Calculated properties

Within r²SCAN+rVV10, w-AlN:Gd with Gd at 8.33% of cation sites (zero stress, one Al44Gd4N48 special quasirandom structure (SQS), single-domain) is found to have a clamped-ion piezoelectric constant e33 of -0.48 C/m², an internal-strain part of the piezoelectric constant e33 of 2.09 C/m² and a clamped-ion elastic constant C33 of 438 GPa.
SiCl2SiCl3* → SiCl3* + SiCl2* on Si-terminated C54-TiSi2(111) was studied in harmonic transition-state theory on rev-vdW-DF2 (remark: this method missed its lab check on barriers), where its log10 of the forward rate constant in s⁻¹ (200 °C) equals 7.1, its log10 of the forward rate constant in s⁻¹ (300 °C) equals 8.1, its log10 of the forward rate constant in s⁻¹ (400 °C) equals 8.8 and its log10 of the backward rate constant in s⁻¹ (300 °C, per site at unit coverages) equals 5.4.
The reaction Pd* + NH3(g) → Pd(NH3)* at a top Pd atom (originally bonded to 4 Cl) on α-PdCl2 (110) (1.55 nm² supercell) was studied in r²SCAN+rVV10 (remark: not checked against measurements), where its reaction energy of the ligand's uptake equals -0.51 eV.
Within r²SCAN+rVV10, atomic Cl adsorbed on α-cristobalite SiO2(101) with 4.9 NH2 per nm² (areal density of adsorbates: 0.61 nm⁻²) (remark: the surface is metastable, as it has a lower form) is found to have a deformation energy of the surface of 0.27 eV, an interaction energy of the deformed adsorbate and surface of -1.22 eV, a nonlocal dispersion term of the adsorption energy of -0.11 eV, a zero-point energy change on adsorption of 0.02 eV and a highest harmonic wavenumber of the adsorbate of 170 cm-1.